Calculated properties

Within PBEsol, InAlNSb [P3m1] (remark: without LO-TO splitting) is found to have a top optical phonon of 650 cm⁻¹.
The (11-20) surface of RuIr [R-3m] (6.8 Å film) was studied in PBE, where its computed band gap equals 0.00 eV.
Within r²SCAN, a neutral native oxygen interstitial (O<sub>i</sub>) in Hf<sub>2</sub>GeSiO<sub>8</sub> [I-4m2] (48-atom supercell, elemental reference states) (remark: doubtful: it includes the strain energy of another functional's geometry) is found to have a defect formation energy of 2.38 eV.
Ga3As2PO12 [C2] was studied in PBEsol, where its mean electronic relative permittivity equals 3.018 and its long-wavelength refractive index (mean over directions) equals 1.737.